{"compound": "A15 Mo3Al", "space_group": "Pm-3n", "system": "+2.25% biaxial strain in the (111) plane", "method": "CHGNet 0.3.0 (machine-learned potential)", "E(ε) − E(0) [meV/atom]": 7.144, "half-trace of the in-plane stress tensor (compression negative) [GPa]": 3.182}
{"compound": "NaSb₃O₄Br₂", "space_group": "Amm2", "method": "PBEsol+D3(BJ)", "E_form [eV per atom]": -1.5}
{"compound": "Nb₅MnPt₄", "space_group": "P4/mmm", "method": "PET-OMat-S (machine-learned potential)", "bulk modulus K [GPa]": 213}
{"compound": "C₂H₄S₂", "space_group": "Pna2₁", "method": "HSE06+D3(BJ)", "theoretical minimum direct energy gap [eV]": 3.249}
{"compound": "CaBPO5", "space_group": "P3221", "method": "LDA", "theoretical minimum direct energy gap [eV]": 5.329}
{"compound": "In4BAs3Sb2", "space_group": "Cm", "method": "MACE-MPA-0 (machine-learned potential)", "Debye temperature derived from elastic moduli [K]": 208.6}
{"compound": "PdIn", "space_group": "C2/m", "method": "HSEsol", "average DOS within approximately ±0.2 eV of the Fermi level [states/eV per atom]": 0.293, "energy per atom referenced to the CsCl-type structure [meV/atom]": 28.62}
{"compound": "Ir₂Pd₂CoNi₃Si₄", "space_group": "Fmm2", "system": "Fmm2 order", "method": "HSE06", "average DOS within approximately ±0.4 eV of the Fermi level [states/eV per atom]": 0.334}